GaAlAs2 (P-4m2) doped with selenium to 6.8×10²⁰ cm⁻³ (3.12% of the arsenic sites), long-range-ordered alloy, regularly spaced neutral dopants, constrained to the pristine r2SCAN cell, no SO coupling | HSE06 on r2SCAN geometries (remark: this method missed its lab check) | calculated change in the band gap (undoped host with as many electrons in jellium): -0.018 eV